{"compound": "silver at the coincidence interface of rhodium (111) with silicon-terminated 3C-SiC(111)", "system": "areal solute density 1/0.75 nm⁻², commensurate 4:3 surface cells, θ = 30°, ε(SiC) = 0.7%, 0.7%", "method": "DFT-r2SCAN", "remark": "this method missed its lab check; an idealized interface, with no sites tried inside the SiC; the conductor would break within itself first; includes a transfer of charge that parted faces wouldn't have", "solute-induced change in the work of separation per solute atom in the Rice-Wang model, solute on the SiC side after fracture (negative = embrittling) [eV]": -0.58, "ΔW_sep (solute on the SiC fracture surface) [J m⁻²]": -0.12}
{"compound": "gas-phase dissociative electron attachment e⁻ + PdCl2(tmeda) → PdCl(tmeda)⁻ (rearranged) + Cl", "system": "tmeda: tetramethylethylenediamine", "method": "r²SCAN-D4//ωB97X-D3(BJ)", "remark": "not checked against measurements", "thermochemical threshold Eth(0 K) [eV]": 2.59}
{"compound": "α-Al2O3", "space_group": "R-3c", "system": "pair made of a Hf dopant on an Al site and a Mg dopant on an Al site, charge -1, spin 1/2, about C3 symmetry, nucleus: O with 2 Al at 1.82 Å, 1 Mg at 2.13 Å and 1 Hf at 2.14 Å, 2.14 Å from the atom with the most spin, mean of 3 alike", "method": "r²SCAN on HSE06 geometries", "¹⁷O quadrupole coupling constant [MHz]": -2.77, "spin-up minus spin-down electron count in the atom's Voronoi cell [electrons]": 0.029}
{"compound": "additional Cl atom in a-TiSi", "system": "in one cell, at the highest saddle of the easiest endless path, with nearby atoms Ti 2.22, Ti 2.43, Si 2.53, Ti 2.75 Å away, without zero-point energy", "method": "PBEsol on rescaled r²SCAN geometries", "remark": "not checked against measurements; a saddle's energy may be too low, if the glass itself settled; a most stable site has a host atom moved to another place, and a lower one may have been missed; an unconverged hop may be higher; for H in metallic glasses such barriers are mostly above the measured ones; a learned potential made the glass", "Ea for diffusion [eV]": 2.35}